Simulation summary

amorphous Si₄₄N₆₂H₂₆ (a model of SiN:H at 20 at.% H concentration), reaction Si-H + HBr → Si-Br + H2 of one molecule with one Si-H bond, at one 1.47 Å bond picked as typical, with the attacked Si bonded to 1 H and 3 N, and the leaving H to 1 Si, at the transition state
functional: r2SCAN+rVV10
remark: the glass is a bond-switching model; the highest of 2 saddles
distance from the attacked Si to the leaving H: 2.22 Å
distance from the attacked Si to the molecule's Br: 3.03 Å
distance from the molecule's Br to the transferred H: 2.72 Å
distance from the leaving H to the transferred H: 0.78 Å